compound; space group; case; theory; remark; result
Ti3AuN; Pm-3m; neutral N vacancy, 35-atom cell; r2SCAN meta-GGA; -; "density of states within about 0.4 eV of the Fermi level 0.708 states/eV per atom; spin polarisation near the Fermi level 27.47 %; net spin moment of the cell 8.241 μB; largest spin moment on one atom 0.683 μB"
trigonal C1 Nb2; P-3m1, No. 164; point defect O_C, 1-in-9 replacement; HSE06 hybrid DFT; -; density of states within about 0.4 eV of the Fermi level 0.311 states/eV per atom
La3Ru; Pnma; -; r²SCAN+SOC; -; density of states within about 0.4 eV of the Fermi level 1.050 states/eV per atom
cubic Ca1 Cu7 O12; Im-3, No. 204; -; DFT-LDA; -; density of states within about 0.4 eV of the Fermi level 0.575 states/eV per atom
Ca2PtAl3; P63/mmc; neutral B interstitial, 36-atom cell; r2SCAN meta-GGA; -; density of states within about 0.4 eV of the Fermi level 0.314 states/eV per atom
Ti2WAl; P4/mmm; Zn substituting for Al, 1 in 8; r2SCAN meta-GGA; -; density of states within about 0.4 eV of the Fermi level 0.637 states/eV per atom
rhombohedral Ba1 In2 Ir1; R3m, No. 160; point defect Sn_In (site 2 of 2), 1-in-16 replacement; HSE06 hybrid DFT; -; density of states within about 0.4 eV of the Fermi level 0.424 states/eV per atom
Zr5Ga3; P63/mcm; Al substituting for Ga, 8.33% Al; DFT (PBEsol); -; density of states within about 0.4 eV of the Fermi level 0.971 states/eV per atom
cubic Au1 In1 La1 Sr1; F-43m, No. 216; neutral point defect La_In, supercell size: 32 atoms; r2SCAN meta-GGA; -; density of states within about 0.4 eV of the Fermi level 0.660 states/eV per atom
trigonal Se10 Sn4 Ta1; P-3m1, No. 164; neutral point defect V_Se (site 5 of 5), supercell size: 45 atoms; HISS; doubtful: the cells may differ in a second way, such as a distortion that only some of them made, so their differences needn't come from the stated change; density of states within about 0.4 eV of the Fermi level 0.073 states/eV per atom
Zr3NO; R-3; -; DFT-LDA; -; density of states within about 0.4 eV of the Fermi level 0.455 states/eV per atom
Pt5Zn; P4/mmm; Ga substituting for Pt (site 2 of 3), 1 in 20; HISS; -; density of states within about 0.4 eV of the Fermi level 0.617 states/eV per atom
tetragonal Au2 In2 Sb1 Sn1; P-4m2, No. 115; point defect Bi_Sb, 1-in-4 replacement; r²SCAN+SOC; -; density of states within about 0.4 eV of the Fermi level 0.376 states/eV per atom
cubic Al1 Co1 Si1; F-43m, No. 216; point defect Ga_Co, 1-in-8 replacement; r2SCAN meta-GGA; -; density of states within about 0.4 eV of the Fermi level 0.525 states/eV per atom
tetragonal Ca1 In2 Ni2; I4/mmm, No. 139; neutral point defect Ca_Ni, supercell size: 25 atoms; r2SCAN meta-GGA; -; density of states within about 0.4 eV of the Fermi level 0.605 states/eV per atom
MgPd2Au5; Pbam; neutral Au-on-Pd antisite, 32-atom cell; AM05; -; density of states within about 0.4 eV of the Fermi level 0.277 states/eV per atom
trigonal B2 Ca1 Pt8 Sr1; P-31m, No. 162; neutral point defect V_Pt (6-fold site), supercell size: 36 atoms; r²SCAN+D3(BJ); -; density of states within about 0.4 eV of the Fermi level 0.448 states/eV per atom
Sc3Sb2Te; C2/m; As substituting for Sb, 1 in 10; HSEsol; -; density of states within about 0.4 eV of the Fermi level 0.301 states/eV per atom
tetragonal Al1 Fe1 Ni6; P4/mmm, No. 123; -; DFT-LDA; -; "density of states within about 0.4 eV of the Fermi level 0.848 states/eV per atom; spin polarisation near the Fermi level -28.48 %; largest spin moment on one atom 2.740 μB"
Si2GeSn; Pmm2; neutral Sn-on-Si antisite (site 2 of 4), 32-atom cell; DFT (PBEsol); -; density of states within about 0.4 eV of the Fermi level 0.133 states/eV per atom
tetragonal Al5 Sc2 Zr1; I4/mmm, No. 139; neutral point defect V_Zr, supercell size: 32 atoms; DFT (PBEsol); doubtful: it relaxed to a cell whose proportions differ from the given one's by over 8%; density of states within about 0.4 eV of the Fermi level 0.543 states/eV per atom
Ta2WSe2Te4; P3m1; Br substituting for Se (site 1 of 2), 1 in 8; r²SCAN+rVV10; doubtful: the cells may differ in a second way, such as a distortion that only some of them made, so their differences needn't come from the stated change; density of states within about 0.4 eV of the Fermi level 0.564 states/eV per atom
trigonal Ge1 Si2 Ti6; P31m, No. 157; -; HSE06 hybrid DFT; -; density of states within about 0.4 eV of the Fermi level 0.436 states/eV per atom
In3Se; R-3m; -; PBEsol+D3(BJ); -; density of states within about 0.4 eV of the Fermi level 0.400 states/eV per atom